tetragonal FeIr3Ni3Ge (P4mm) by PBE+rVV10L (remark: not the ground state) → calculated band gap E_g 0.00 eV
tetragonal MgV2O4 (I4_1/amd), +1% biaxial strain parallel to (001), zero out-of-plane strain by DFT-PBEsol → calculated band gap E_g 0.00 eV
rhombohedral B6N5P (R3), -2.4% biaxial strain parallel to (0001) by HSE06@PBE → calculated band gap E_g 4.50 eV
orthorhombic TiSi2O6 (C222) by DFT-PBE → calculated band gap E_g 4.25 eV
hexagonal Nb4VSe8 (P6_3/mmc), at 8 GPa by DFT-PBEsol → calculated band gap E_g 0.00 eV
Sc2AlGa3N6 (Cm) by PBE0+D3(BJ) → calculated band gap E_g 3.80 eV
rhombohedral ordered PbZr0.5Ti0.5O3 (R3m) by PBE0 → calculated band gap E_g 4.82 eV
tetragonal Al2Rh (P4/mmm), in the Al2Cu lattice by SCAN → calculated band gap E_g 0.00 eV
monoclinic GaAl2P2As (Cm), +3% biaxial strain parallel to (001), zero out-of-plane strain by DFT-PBE → calculated band gap E_g 1.23 eV
monoclinic ordered Sn0.25Ge0.5Si0.25O2 (P2/m), +1% biaxial strain parallel to (001) by GW (G0W0@PBEsol) → calculated band gap E_g 3.60 eV
cubic TiFe (Pm-3m), +3.6% biaxial strain parallel to (001) by DFT-r2SCAN → calculated band gap E_g 0.00 eV [experiment: unstrained TiFe (CsCl type, Pm-3m): band gap = 0 eV (a metal, no gap)]
rhombohedral ZnNi3O4 (R-3m) by PBE0 → calculated band gap E_g 4.56 eV
rhombohedral LuGa2AlO6 (R3), R3 ordering, 100% unlike pairs by HSE06@PBE → calculated band gap E_g 4.75 eV
GaS, 2D form, in-plane strain: +2.4%, biaxial by DFT-r2SCAN → calculated band gap E_g 2.45 eV
rhombohedral HfNbCN (R3m), +3% uniaxial deformation along [1-100] by TPSS → calculated band gap E_g 0.00 eV
BaBiO2I (Cmcm) by PBE+D4 → calculated band gap E_g 2.87 eV